{"compound": "Mg5SSe4", "space_group": "Immm", "system": "at 6 GPa", "method": "r²SCAN", "first-shell S bond distance (max.) [angstrom]": 2.640, "relative volume change [%]": -7.152}
{"compound": "Sr2Ga2Al2TeS7", "space_group": "Cm", "system": "+2.4% uniaxial deformation along [100], cell otherwise fixed", "method": "r²SCAN", "remark": "doubtful: two programs disagree under PBEsol", "first-shell S bond distance (max.) [angstrom]": 2.307}
{"compound": "carbon subsulfide", "space_group": "Cmce", "method": "HSE06+D3", "first-shell S bond distance (max.) [angstrom]": 1.542}
{"compound": "InAsS", "space_group": "P21/m", "system": "uniaxial strain ε = +1.6% along [100]", "method": "r²SCAN", "first-shell S bond distance (max.) [angstrom]": 3.024}